DFT results

## Ag-Zn-Ga compound Ag8Zn2Ga in #12
PET-OMat-S (machine-learned potential) results
lowest optical phonon at the zone centre (negative if imaginary): 38.45 cm⁻¹

## lanthanum tin selenide (La2SnSe5) in #55
MACE-MPA-0 (machine-learned potential) results
lowest optical phonon at the zone centre (negative if imaginary): 40.59 cm⁻¹